Compound & Space group & System & Method & Remark & Specific surface energy [J/m2] & lab value \\
\hline
(11-20) CuAu6 surface & R-3m & 5.8 Å film & PET-MAD-S 1.6 (machine-learned potential) & - & 1.11 & - \\
Be3CdS3Se & R3m & (11-20) surface, 7.2 Å film & PET-OMat-S (machine-learned potential) & - & 0.14 & - \\
FeB-type LaSi & Pnma & (010) surface, 4.0 Å film & PET-MAD-S 1.6 (machine-learned potential) & - & 0.99 & - \\
(100) silver indium selenide surface & P4/nmm & 7.9 Å film & PBE+D3(BJ) & doubtful: it includes the strain energy of another functional's geometry & 0.65 & - \\
(11-20) AlGaB2N4 surface & P3m1 & 7.2 Å film & PBEsol & - & 0.93 & - \\
Zr2TiN3 & P-3m1 & (10-10) surface, 10.9 Å film & PBE & doubtful: it includes the strain energy of another functional's geometry & 2.69 & - \\
(010) Ba3P4 surface & Fdd2 & 9.2 Å film & CHGNet 0.3.0 (machine-learned potential) & - & 0.15 & - \\
(100) barite-type barium selenate surface & - & 9.2 Å film & MACE-MPA-0 (machine-learned potential) & - & 0.56 & - \\
(11-20) AlInScN3 surface & P3m1 & 9.4 Å film & PET-OMAD-S (machine-learned potential) & - & 2.15 & - \\
RuPt4 & Immm & (001) surface, 13.8 Å film & PBEsol & - & 2.12 & - \\
Na2CdSnS4 & I-42m & (001) surface, 9.9 Å film & PET-OMat-S (machine-learned potential) & - & 0.65 & - \\
(100) RuWNb2N3 surface & Imm2 & 8.4 Å film & PET-MAD-S 1.6 (machine-learned potential) & - & 1.73 & - \\
R-Nb2O5 & C2/m & (100) surface, 12.9 Å film & revPBE & - & 0.56 & - \\
(0001) α-alumina surface & - & 6.5 Å film & WC & doubtful: it includes the strain energy of another functional's geometry & 1.91 & Al2O3 (R-3c): mean surface energy = 1 J/m² (from equilibrium with liquid nickel, sessile drop) \\
(100) PbSbO2Cl surface & Cmcm & 11.4 Å film & PBEsol & doubtful: it includes the strain energy of another functional's geometry & 0.65 & - \\
(100) TaTi surface & Cmmm & 8.1 Å film & PBEsol & - & 2.21 & - \\